Calculated properties

| formula | space group | system | functional | remark | result |
|---|---|---|---|---|---|
| AgAlSnSe4 | Imma | - | r2SCAN meta-GGA | - | a 7.708 Å; cell parameter along the b axis 7.959 Å; c lattice constant 11.00 Å |
| A-type yttrium oxide | P-3m1 | W dopant on an Y site (WY), 1 of 18 replaced | r2SCAN+rVV10 | - | substitutional energy 7.33 eV |
| CuCo2As2O8 | P-1 | (001) slab, film 12.4 angstroms in thickness | HSE06 hybrid DFT | - | maximum site-projected spin moment 2.684 μB |
| Cd2Zn3Se5 | I-4m2 | - | DFT (PBEsol) | - | computed minimum direct band gap 0.803 eV |
| AuBi2As | R3m | - | PET-OMAD-S (machine-learned potential) | - | Voigt–Reuss–Hill shear modulus 15.64 GPa; VRH-averaged elastic modulus E 43.48 GPa; elastic stiffness coefficient c11 73.95 GPa; elastic stiffness coefficient c12 51.26 GPa; elastic stiffness coefficient c13 66.48 GPa; elastic stiffness coefficient c33 108.9 GPa |
| MgPt2Ni | I4/mmm | - | SevenNet-l3i5 (machine-learned potential) | - | K0 173 GPa |
| KCl3 | P-1 | S substituting for Cl (4-fold site), 1 in 24 | r2SCAN meta-GGA | - | a 5.478 Å; cell parameter along the b axis 6.053 Å; c lattice constant 7.900 Å; mean dopant–neighbour distance over the 2 closest atoms 2.346 Å; relative change in mean atomic volume 0.126 % |
| Sc4Ru3Co | I4/mmm | (100) slab, film 11.1 angstroms in thickness | HSE03 | - | computed energy band gap 0.00 eV |
| NiZnAs | P4/nmm | (001) surface, 16.6 Å film | DFT (PBEsol) | - | vacuum work function 4.57 eV |
| GaAl3PAs3 | Amm2 | Sn dopant on an As site (SnAs) (next to 4 Al), 1 of 18 replaced | DFT-LDA | doubtful: it includes the strain energy of another functional's geometry | substitutional energy 2.53 eV |
| Ti2WB2 | P4/mbm | - | r2SCAN+D3(BJ)-ATM | - | mean density of states in a window of roughly ±0.2 eV centred on EF 0.428 states/eV per atom |
| UPt3 | P6_3/mmc | - | DFT-LDA | - | magnetic moment per atom 0.25 Bohr magnetons per atom |
| BaCuSn3 | I4mm | - | DFT (PBEsol) | - | mean density of states in a window of roughly ±0.2 eV centred on EF 0.273 states/eV per atom |
| Y3Cu | P4/mmm | (110) slab, film 9.8 angstroms in thickness | r2SCAN+SOC | doubtful: it includes the strain energy of another functional's geometry | E_surf 0.99 J/m2 |
| Zr2Ni4GaSb | P-3m1 | (10-10) slab, film 7.1 angstroms in thickness | mTASK | - | mean density of states in a window of roughly ±0.2 eV centred on EF 0.682 states/eV per atom |
| Zr2Co12Si7 | P-6 | In substituting for Si (site 1 of 3), 1 in 14 | r2SCAN meta-GGA | doubtful: the cells may be in different spin or electronic states, so their differences needn't come from the stated change | a 9.020 Å; c lattice constant 3.616 Å; mean dopant–neighbour distance over the 3 closest atoms 2.386 Å; relative change in mean atomic volume 2.853 % |